First-principles data

Within r2SCAN+SOC, cubic intermetallic TiTaW$_{2}$ in F$\bar{4}$3m is found to have a theoretical E$_{gap}$ of 0.00 eV. monoclinic strontium tantalum niobium oxide (Sr$_{2}$TaNbO$_{7}$) in Cm was studied in DFT (r2SCAN), where its average distance from Sr to its 6 nearest neighbors equals 2.488 Å.